Calculated properties

(-111) crystal plane of beta-phase ZrF4, as a surface, ligand transfer F* + Si(CH3)4 → CH3* + SiF(CH3)3, which hands CH3 to a top Zr atom (originally bonded to 6 F), surface unit cell of 1.80 nm² by r²SCAN+rVV10 => length of the new C-Zr bond in the product 2.18 Å
fluorinated monoclinic ZrO2(-111) surface at a F coverage of 18.0 nm⁻², ligand transfer F* + Si(CH3)4 → CH3* + SiF(CH3)3, which hands CH3 to a top Zr atom (originally bonded to 5 F and 3 O), surface unit cell of 1.33 nm² by r²SCAN+rVV10 (remark: other bonds change too; the product has a lower form; the starting site has a lower form; the surface is metastable, as it has a lower form) => length of the new C-Zr bond in the product 2.21 Å